According to hybrid DFT (HSE06), AcGaO3 (Pm-3m) has a minimum vertical separation between the two lowest conduction bands near the CBM (HSE06, up to 5 eV) of 0.40 eV.
According to hybrid DFT (HSE06), trigonal SrAs$_2$O$_6$ (P$\bar{3}$1m) has a minimum vertical separation between the two lowest conduction bands near the CBM (HSE06, up to 5 eV) of 1.91 eV.
At the hybrid DFT (HSE06) level, monoclinic hafnium molybdate (C2/c) shows a minimum vertical separation between the two lowest conduction bands near the CBM (HSE06, up to 5 eV) of 0.28 eV.
At the hybrid DFT (HSE06) level, orthorhombic Ti$_3$GeO$_8$ (C222) shows a minimum vertical separation between the two lowest conduction bands near the CBM (HSE06, up to 5 eV) of 0.45 eV.
At the hybrid DFT (HSE06) level, orthorhombic Cd$_2$BaO$_3$ (Pmmn) shows a minimum vertical separation between the two lowest conduction bands near the CBM (HSE06, up to 5 eV) of 1.75 eV.